First-principles data

## tetragonal rutile SnO2, point defect Cl_O, 1 in 32
DFT-r2SCAN results
remark: doubtful
substitution energy E_sub: 3.85 eV

## WMo3S8 (Pmm2), point defect Se_S (site 4 of 4), 1 in 16
rev-vdW-DF2 results
substitution energy E_sub: 0.55 eV

## HfZr5N6 (P-1), point defect Sc_Zr (site 2 of 3), 1 in 10
DFT-PBEsol results
substitution energy E_sub: -0.52 eV

## In3Al2P2As3 (Cm), Cd substituting for In (next to 1 As and 3 P), 1 in 9
DFT-PBE results
substitution energy E_sub: 0.72 eV

## GaSb (P3m1), point defect Zn_Ga, 1 in 18
PET-OMAD-S (machine-learned potential) results
substitution energy E_sub: 0.35 eV

## HfZrN2 (Pm), B substituting for N (site 1 of 6), 1 in 12
MACE-MPA-0 (machine-learned potential) results
substitution energy E_sub: 1.88 eV

## HCdOCl (P6_3mc), point defect S_Cl, 1 in 8
DFT-PBE results
substitution energy E_sub: 2.70 eV

## zincblende CdSe, point defect Mn_Cd, 1 in 16
DFT-PBE results
remark: doubtful: it includes the strain energy of another functional's geometry
substitution energy E_sub: 0.31 eV

## GaAlBAs3 (C222_1), point defect Hg_B, 1 in 4
DFT-PBE results
substitution energy E_sub: 0.83 eV

## InGa3Sb4 (R3m), point defect Sn_Ga (site 2 of 3), 1 in 12
revPBE+D3(BJ) results
remark: doubtful: it includes the strain energy of another functional's geometry
substitution energy E_sub: 0.60 eV

## Mg3ZnO4 (Pm-3m), point defect Cu_Mg, 1 in 12
DFT-r2SCAN results
substitution energy E_sub: 5.02 eV

## Ge4SSe2Te (R3m), point defect As_Se (site 1 of 2), 1 in 8
DFT-PBEsol results
remark: doubtful: it includes the strain energy of another functional's geometry
substitution energy E_sub: 0.69 eV

## TiMoS2Se2 (P3m1), As substituting for Se (next to 3 Ti), 1 in 8
DFT (LDA) results
remark: doubtful: it includes the strain energy of another functional's geometry
substitution energy E_sub: 1.62 eV

## Hf3VN4 (Cmmm), point defect C_N (next to 5 Hf and 1 V), 1 in 16
PET-OMat-S (machine-learned potential) results
substitution energy E_sub: 1.38 eV

## SrPtAs (P6_3/mmc), point defect Ga_As, 1 in 8
PET-MAD-S 1.6 (machine-learned potential) results
substitution energy E_sub: 0.56 eV

## CuFeTi2O6 (R3), point defect Ta_Ti (site 2 of 2), 1 in 8
DFT-r2SCAN results
substitution energy E_sub: 0.54 eV